Computed values

[RPBE//r2SCAN+rVV10] bare TaN(100) (cubic, distorted), inhibitor layer of bis(dimethylamino)dimethylsilane (bound by SiMe2(NMe2)2 → SiC4H12N* + C2H6N*), cell footprint 1.54 nm² (remark: r2SCAN+rVV10 missed its lab check on layers' densities and losses; its electronic state is in doubt): areal density at saturation (limit: no sites left, or further molecules bound more than 0.7 eV less strongly than the first) = 0.6 molecules per nm²
[optB88-vdW//r2SCAN+rVV10] a-HfO2 with a surface OH coverage of 6.7 per nm², tricarbonyl(trimethylenemethane)ruthenium adsorbed on a full inhibitor layer of butanethiol (bound by BuSH + OH* → C4H9S* + H2O; 3.3 per nm²), less one molecule per cell,, cell footprint 1.19 nm² (remark: not checked against measurements; one patch of a glass that a learned potential made): molecular adsorption energy (negative if bound) = -0.85 eV
[transition-state theory on r2SCAN+rVV10] bare TiN(100), reaction RuO4 → RuO3* + O* at a full inhibitor layer of 2,2,6,6-tetramethyl-3,5-heptanedione (enol) (bound by Hthd → C11H19O2* + ½ H2; 1.7 per nm²), less one molecule per cell,, 1.78 nm² cell, gas at 10 Pa (remark: not checked against measurements; from a constrained structure, not a true saddle; its electronic state is in doubt; other bonds change too; with estimated vibrations): log10(r_net / s⁻¹) per site at 150 °C, competing reactions neglected = 4.3, log10(r_net / s⁻¹) per site at 250 °C, competing reactions neglected = 4.3, log10(r_net / s⁻¹) per site at 350 °C, competing reactions neglected = 4.2
[rev-vdW-DF2//r2SCAN+rVV10] bare Cu(111), reaction Ru(chd)(CO)3 → Ru(CO)3* + chd* (Ru(chd)(CO)3 = tricarbonyl(1,3-cyclohexadiene)ruthenium) at a full inhibitor layer of butanethiol (bound by BuSH → C4H9S* + ½ H2; 6.1 per nm²), 1.48 nm² cell (remark: not checked against measurements; a surface atom is drawn up, over an unknown barrier; its electronic state is in doubt; the top may be a constrained point on the way into the layer): transition-state level, with the zero of energy at the separated reactants = 3.26 eV, transition-state destabilization by the inhibitor (positive if raised), inhibited minus uninhibited surface at their respective best sites = 3.78 eV
[transition-state theory on r2SCAN+rVV10] Ru(0001), with a full layer of H in fcc hollows, methoxo(methyl)bis(methylcyclopentadienyl)hafnium adsorbed, 1.01 nm² cell (remark: not checked against measurements; another reaction may be faster; crowded by its periodic images): molecular desorption activation energy from the local Arrhenius slope at 250 °C = 0.82 eV, lg(A/s⁻¹) for desorption of the undissociated molecule, T = 250 °C = 18.6, log10 k_des (k_des in s⁻¹) for desorption of the intact molecule at 150 °C = 8.8, log10 k_des (k_des in s⁻¹) for desorption of the intact molecule at 250 °C = 10.7, log10 k_des (k_des in s⁻¹) for desorption of the intact molecule at 350 °C = 12.0, log10 k_des (k_des in s⁻¹) for desorption of the intact molecule at 450 °C = 12.9
[transition-state theory on r2SCAN+rVV10] pristine W(110), H2 adsorbed on a full inhibitor layer of diethyl sulfide (bound by Et2S → C2H5S* + C2H5*; 2.7 per nm²), cell footprint 1.48 nm² (remark: this method missed its lab check on layers' densities and losses; the reference surface relaxed to a lower form): lg(A/s⁻¹) for desorption of the undissociated molecule, T = 250 °C = 10.8, log10 k_des (k_des in s⁻¹) for desorption of the intact molecule at 150 °C = 11.5, log10 k_des (k_des in s⁻¹) for desorption of the intact molecule at 250 °C = 11.4, log10 k_des (k_des in s⁻¹) for desorption of the intact molecule at 350 °C = 11.3, log10 k_des (k_des in s⁻¹) for desorption of the intact molecule at 450 °C = 11.2
[HSE06-D3(BJ)//r2SCAN+rVV10] methylated amorphous SiO2 (a model of SiOCH), with 2.8 Si-CH3 and 1.4 OH per nm², reaction O-H* + Ir(MeCp)(chd) → O-Ir(chd)* + MeCpH (Ir(MeCp)(chd) = (1,3-cyclohexadiene)(methylcyclopentadienyl)iridium), 1.45 nm² cell (remark: r2SCAN+rVV10 missed its lab check on barriers; one patch of a glass that a learned potential made; the slab may have a lower form): reaction barrier from the adsorbed state = 1.73 eV, transition-state level, with the zero of energy at the separated reactants = 0.82 eV
[transition-state theory on HSE06-D3(BJ)//r2SCAN+rVV10] Si(110), with one H on each top Si atom, tetrakis(ethylmethylamido)hafnium adsorbed, 1.25 nm² cell, gas at 10 Pa (remark: not checked against measurements; crowded by its periodic images): common logarithm of the fraction of sites occupied by the intact molecule at equilibrium at 250 °C, disregarding reactions = -7.2